First-principles data

r²SCAN+rVV10 gives the band of the scissor of CH2 bonded to C and O (3 modes per cell) at the reacting site after the step O-H* + Hf(OEt)4 → O-Hf(OEt)3* + EtOH on SiO₂(101) (α-cristobalite, 4.9 single silanols/nm²) (1.6 nm² cell) (remark: such values missed their lab check in r2SCAN+rVV10; the product may have lower forms) an ω_harm (intensity-weighted mean) of 1503 cm⁻¹ and a harmonic band position after H → D exchange of 1114 cm⁻¹.